DFT results

compound  space group  system  method  remark  result
ZnCoMn$_{2}$(110) slab  No. 99  8.0-Å-thick slab  HSE  doubtful: it includes the strain energy of another functional's geometry  surface energy per unit area 0.84 J/m^2
Mg5Y  R32  neutral C interstitial, 24-atom cell, Mg-rich  SevenNet-0 (machine-learned potential)  -  energy of formation 0.62 eV